Formula; Space group; System; Method; Remark; Result
In4NAs2Sb; R3m; -; DFT-r2SCAN; -; "a 4.195 Å; c 41.84 Å"
Sn2SSe3; Cm; free-standing 2D crystal, 2 layers thick; HSE06+D3; doubtful; E_vac − E_VBM 6.5 eV
MnS2; -; sheet; HISS; -; CBM depth below vacuum 5.2 eV
Zr2PdNi3Al2; P3m1; neutral Ni-on-Al antisite (Ni_{Al}) (next to 6 Ni), 32-atom supercell, elemental reference states; PET-OMat-S (machine-learned potential); -; formation energy 1.4 eV
Cs2U2O6BrCl; Pm; -; DFT-HSE06; -; calculated bandgap 3.7 eV
MgTi2FeIr2Ga2; P-4m2; neutral Fe-on-Mg antisite (Fe_{Mg}), 32 atoms per supercell; PBEsol+DMFT; -; "long-time d-shell moment in the paramagnet (maximum over sites) 0.861 Bohr magnetons; max. instantaneous d moment 1.874 Bohr magnetons"
YB2C2; I4/mcm; -; PET-OMAD-S (machine-learned potential); -; formation enthalpy -0.5 eV per atom
SrTlSCl; R3m; S-site Se (Se_{S}), 1 in every 7 substituted; rVV10; -; "calculated widest band gap in the vicinity of the Fermi level 2.469 eV; calculated HOMO-LUMO gap 2.469 eV"
Pt3In7; Im-3m; Pt-site Mn (Mn_{Pt}), 1 in every 12 substituted; DFT-HSE06; doubtful; total magnetization of the cell 4.101 Bohr magnetons
CaIn2PbBr6; R3; neutral missing In atom (v_{In}) (site 2 of 2), 30-atom supercell, elemental reference states; DFT-PBEsol; -; formation energy 1.0 eV
CdZn5S2Se4; P1; Se-site As (As_{Se}) (site 2 of 4), 1 in every 8 substituted; DFT-PBEsol; -; "a 3.948 Å; lattice parameter b 6.860 Å; c 10.59 Å; average bond length at the dopant site (4 nearest neighbors) 2.415 Å; atomic volume change ΔΩ/Ω_0 -0.290 %"
MgLa2PtO6; P21/c; (010) surface plane, 11.3 Å thick layer; DFT-PBEsol; -; E_vac − E_VBM 5.1 eV
Be8Hf3Zr; Fmmm; -; optB86b-vdW; doubtful: it includes the strain energy of another functional's geometry; formation enthalpy -0.2 eV per atom
Sr2CuF6; Cmce; neutral missing Sr atom (v_{Sr}), 36 atoms per supercell; MS0; -; max. atomic spin moment m_s 0.482 Bohr magnetons
B2 IrAl; Pm-3m; Ir-site Sc (Sc_{Ir}), 3.12% Sc substitution; DFT-HSE06; -; N(E) within ~0.4 eV of E_F 0.225 states/eV per atom
Ti2CoIn; C2/m; (110) surface plane, 9.0 Å thick layer; r2SCAN+rVV10; -; E_vac − E_F 3.3 eV
Y2AuCuSi2; P-6m2; Cu-site Ni (Ni_{Cu}), 1 in every 4 substituted; DFT-r2SCAN; -; "a 4.181 Å; c 7.787 Å; average bond length at the dopant site (3 nearest neighbors) 2.382 Å; atomic volume change ΔΩ/Ω_0 -0.657 %"
TaRu; -; (010)-cut slab, ca. 10 Å thick, outermost ruthenium exchanged for nickel; HSE12s; -; E_vac − E_F 5.0 eV
MoNi5; Cmmm; -; HSE03; -; N(E) within ~0.4 eV of E_F 0.666 states/eV per atom
WPt6Ni; P4/mmm; neutral H interstitial (H_{i}), 32 atoms per supercell; DFT-r2SCAN; -; displacement d_max of the most displaced host atom 0.067 Å
SrLa3Al8; P3m1; Al-site Ga (Ga_{Al}) (site 1 of 4), 1 in every 24 substituted; DFT-PBEsol; -; substitution energy E_sub -0.2 eV
Fe3Ga2; R-3m; -; HSE12; doubtful: the cells may be in different spin or electronic states, so their differences needn't come from the stated change; net magnetic moment μ 1.6 μB per atom
ScMnGe; I4/mmm; -; DFT-HSE06; -; calculated bandgap 0.0 eV
CoCuAu4Sn8; P-1; -; SOGGA; doubtful: it includes the strain energy of another functional's geometry; energy of mixing ΔE_mix (reference states: CoAu2Sn4 and CuAu2Sn4, both in space group C2/m) -1.940 meV per atom